DFT results

CoRh6Zn (No. 12)
functional: DFT-r2SCAN
D(EF): 0.81 per eV per atom

ScZrIrPt (No. 216)
functional: DFT-r2SCAN
D(EF): 0.67 per eV per atom

BaYPdSe3 (No. 11)
functional: r²SCAN+rVV10
D(EF): 0.23 per eV per atom

Sc2IrCu (No. 123)
functional: DFT-r2SCAN
D(EF): 0.48 per eV per atom

CoSc6Se5 (No. 12)
functional: DFT-r2SCAN
D(EF): 0.21 per eV per atom

SnBiSb2 (No. 123)
functional: r²SCAN+rVV10
D(EF): 0.52 per eV per atom

La3Co2Ge2 (Immm)
functional: DFT-r2SCAN
D(EF): 0.67 per eV per atom

LaPdAg2 (No. 63)
functional: DFT-r2SCAN
D(EF): 0.39 per eV per atom